First-principles data

Within the Bethe-Salpeter equation (on r²SCAN's bands), Cs3FH2 in P4/mmm, #123 is found to have a BSE binding energy of the lowest singlet exciton of 0.506 eV, a first bright exciton energy above S_1 of 0.000 meV and a ΔE_ST of 412.0 meV.

CF2O3Sr2 in Cm, #8 was studied in r²SCAN, where its static dielectric constant equals 8.

CoSn-type PtTl was studied in GGA-PBEsol, where its line resistivity at 8 nm linewidth and 300 K (square cross-section) equals 10.4 μΩ·cm.

Cs2F4Pb in I4/mmm, #139 was studied in r²SCAN, where its V/N equals 25 Å^3/atom.

Ba2GaO6Ta in Fm-3m, #225 was studied in r²SCAN, where its magnetic moment per atom equals 0.0 μB/atom.

Al3Sb3Se2Zn2 in R3m, #160 was studied in a calculation of effective masses (r²SCAN on HSE06's structure, without spin-orbit coupling), where its hole effective mass in the lightest direction equals 0.41 m0, its energy separation between the highest and second-highest valence bands at the VBM k-point equals 0.00 eV, its minimum CB to CB+1 separation ΔE_min around the CBM equals 0.60 eV, its minimum energy spacing between the highest and second-highest valence bands near the band edge equals 0.00 eV and its mean m* of the heavier charge carrier (r²SCAN) equals 0.62 m0.

Within PBEsol, at 300 K with vibrations, BMgPbPd6 in F-43m, #216 is found to have an atomic volume at 300 K with phonon contributions (PBEsol) of 15.13 Å^3/atom.

Within r²SCAN, GeHKSn in R3m, #160 is found to have a V/N of 26 Å^3/atom.